OSc₂Se₂ in C2/m, p-type transport | HSE06 + spin-orbit coupling | maximum PF/τ at 300 K 6.6 ×10¹⁰ W/(m K² s) | maximum PF/τ at 600 K 20 ×10¹⁰ W/(m K² s) | maximum PF/τ at 900 K 36 ×10¹⁰ W/(m K² s)
Zn3GaB6PO12 in R3m, electrons | r²SCAN + spin-orbit coupling | maximum PF/τ at 300 K 3.1 ×10¹⁰ W/(m K² s) | maximum PF/τ at 600 K 8.6 ×10¹⁰ W/(m K² s) | maximum PF/τ at 900 K 16 ×10¹⁰ W/(m K² s)
BeBr2 in Ibam, holes | r²SCAN + spin-orbit coupling | maximum PF/τ at 300 K 17 ×10¹⁰ W/(m K² s) | maximum PF/τ at 600 K 25 ×10¹⁰ W/(m K² s) | maximum PF/τ at 900 K 26 ×10¹⁰ W/(m K² s)
Ba₄BiInO₈ in Cmmm, electron transport | HSE06 + spin-orbit coupling | maximum PF/τ at 300 K 2.9 ×10¹⁰ W/(m K² s) | maximum PF/τ at 600 K 7.7 ×10¹⁰ W/(m K² s) | maximum PF/τ at 900 K 14 ×10¹⁰ W/(m K² s)
InGaSb2 in I-42d, holes | r²SCAN + spin-orbit coupling (remark: The undoped crystal's own electrons and holes change the coefficient by 10 μV/K or more up to 10¹⁸ per cm³ at 300 K, up to 10¹⁹ at 600 K and up to 10¹⁹ at 900 K, and the second set's often at heavier doping and lower temperature too. Those values, of which some even have their sign reversed, hang on the gap, and on giving electrons and holes the same relaxation time. r2SCAN usually makes a gap too narrow. HSE06 gives these bands a gap of 0.39 eV) | max. power factor/τ (Seebeck magnitude ≥ 100 μV/K, T = 600 K) 12 ×10¹⁰ W/(m K² s) | max. power factor/τ (Seebeck magnitude ≥ 100 μV/K, T = 900 K) 27 ×10¹⁰ W/(m K² s)
GeN₃Sr₃ in R3̄, p-type transport | HSE06 + spin-orbit coupling | maximum PF/τ at 300 K 11 ×10¹⁰ W/(m K² s) | maximum PF/τ at 600 K 24 ×10¹⁰ W/(m K² s) | maximum PF/τ at 900 K 30 ×10¹⁰ W/(m K² s)
Sb₂Sr in P2₁/m, p-type transport | r²SCAN + spin-orbit coupling (remark: The undoped crystal's own electrons and holes change the coefficient by 10 μV/K or more up to 10¹⁹ per cm³ at 300 K, up to 10²⁰ at 600 K and up to 10²⁰ at 900 K, and the second set's often at heavier doping and lower temperature too. Those values, of which some even have their sign reversed, hang on the gap, and on giving electrons and holes the same relaxation time. r2SCAN usually makes a gap too narrow. HSE06 gives these bands a gap of 0.07 eV) | max. power factor/τ (Seebeck magnitude ≥ 100 μV/K, T = 600 K) 20 ×10¹⁰ W/(m K² s)
Bi₆O₂₀P₄Sr in P1̄, electron transport | HSE06 + spin-orbit coupling | maximum PF/τ at 300 K 10 ×10¹⁰ W/(m K² s) | maximum PF/τ at 600 K 12 ×10¹⁰ W/(m K² s) | maximum PF/τ at 900 K 12 ×10¹⁰ W/(m K² s)
hexagonal BaZrSe3 in P63/mmc, electrons | HSE06 + spin-orbit coupling | max. power factor/τ (Seebeck magnitude ≥ 100 μV/K, T = 300 K) 1.5 ×10¹⁰ W/(m K² s) | max. power factor/τ (Seebeck magnitude ≥ 100 μV/K, T = 600 K) 7.2 ×10¹⁰ W/(m K² s)
CdCu₂SSe₃Si in Cm, electron transport | HSE06 + spin-orbit coupling | maximum PF/τ at 300 K 1.6 ×10¹⁰ W/(m K² s) | maximum PF/τ at 600 K 4.3 ×10¹⁰ W/(m K² s) | maximum PF/τ at 900 K 11 ×10¹⁰ W/(m K² s)
As₂K₂Ni in Cmcm, p-type transport | r²SCAN + spin-orbit coupling (remark: The undoped crystal's own electrons and holes change the coefficient by 10 μV/K or more up to 10¹⁸ per cm³ at 300 K, up to 10²⁰ at 600 K and up to 10²⁰ at 900 K, and the second set's often at heavier doping and lower temperature too. Those values, of which some even have their sign reversed, hang on the gap, and on giving electrons and holes the same relaxation time. r2SCAN usually makes a gap too narrow. HSE06 gives these bands a gap of 1.41 eV) | maximum PF/τ at 300 K 21 ×10¹⁰ W/(m K² s) | maximum PF/τ at 600 K 26 ×10¹⁰ W/(m K² s) | maximum PF/τ at 900 K 24 ×10¹⁰ W/(m K² s)
CaO₁₂Pd₃Ti₄ in Im3̄, electron transport | r²SCAN + spin-orbit coupling (remark: The undoped crystal's own electrons and holes change the coefficient by 10 μV/K or more up to 10¹⁸ per cm³ at 600 K and up to 10¹⁹ at 900 K, and the second set's often at heavier doping and lower temperature too. Those values hang on the gap, and on giving electrons and holes the same relaxation time. r2SCAN usually makes a gap too narrow. HSE06 gives these bands a gap of 2.12 eV) | maximum PF/τ at 300 K 25 ×10¹⁰ W/(m K² s) | maximum PF/τ at 600 K 56 ×10¹⁰ W/(m K² s) | maximum PF/τ at 900 K 70 ×10¹⁰ W/(m K² s)
GaInO₅Sr₂ in Cmc2₁, p-type transport | r²SCAN + spin-orbit coupling | maximum PF/τ at 300 K 18 ×10¹⁰ W/(m K² s) | maximum PF/τ at 600 K 28 ×10¹⁰ W/(m K² s) | maximum PF/τ at 900 K 31 ×10¹⁰ W/(m K² s)
NaSmSe2 in R-3m, electrons | r²SCAN + spin-orbit coupling | maximum PF/τ at 300 K 12 ×10¹⁰ W/(m K² s) | maximum PF/τ at 600 K 33 ×10¹⁰ W/(m K² s) | maximum PF/τ at 900 K 59 ×10¹⁰ W/(m K² s)
Ruddlesden-Popper Ba₃S₇Zr₂ in I4/mmm, p-type transport | HSE06 + spin-orbit coupling | maximum PF/τ at 300 K 9.8 ×10¹⁰ W/(m K² s) | maximum PF/τ at 600 K 27 ×10¹⁰ W/(m K² s) | maximum PF/τ at 900 K 44 ×10¹⁰ W/(m K² s)
wurtzite CdSe, p-type transport | HSE06 + spin-orbit coupling | maximum PF/τ at 300 K 5.8 ×10¹⁰ W/(m K² s) | maximum PF/τ at 600 K 16 ×10¹⁰ W/(m K² s) | maximum PF/τ at 900 K 35 ×10¹⁰ W/(m K² s)